Computed values

At the LDA (VWN) level, a sheet of 2H-WSSe (space group P63mc) (1 layer) shows a mh* (harmonic average over directions) of 0.472 m₀.

According to PBEsol, Al incorporated on the Fe sublattice (AlFe) (next to 6 Fe and 5 Ge) in Fe3Ge2 (iron germanide) (space group No. 187) (doped with 11.1% aluminum) has an a-axis lattice constant of 3.960 Å, a cell length c of 4.862 Å, an average distance from the dopant site to its 11 nearest neighbors of 2.500 Å and a relative change in mean atomic volume of 1.684 %.

At the PET-OMat-S+D3(BJ) (machine-learned potential) level, a neutral S vacancy (VS) in HfSSe (space group No. 156) (supercell size: 27 atoms, reference: pure elements) shows a formation energy of 3.81 eV.

At the PBE level, Ti3Se4 (titanium selenide) (space group No. 176) shows a cell volume per atom of 21.7 Å³/atom.

According to PBE+D3(BJ), Ga2AlP3 (gallium aluminum phosphide) (space group No. 119) has a calculated bandgap energy of 1.62 eV.

At the PBEsol level, neutral Co on the Fe site (CoFe) in intermetallic MnFeCo3Ni3 (space group No. 166) (supercell size: 32 atoms) shows an average DOS within approximately ±0.4 eV of the Fermi level of 1.122 states/eV per atom, a spin polarisation near the Fermi level of -29.13 %, a cell spin magnetic moment of 47.7 μB and a highest spin magnetic moment among all atomic sites of 2.795 μB.

At the PBE level, ordered Mg0.2Zn0.8O(100) surface (space group No. 82) (t_film = 10.8 Å) (remark: doubtful: it includes the strain energy of another functional's geometry) shows a surface formation energy of 1.78 J/m².

At the MACE-MPA-0 (machine-learned potential) level, Zn6S2SeTe3 (space group No. 156) shows a C44 of 15.62 GPa and a Poisson's ratio (Hill) of 0.325.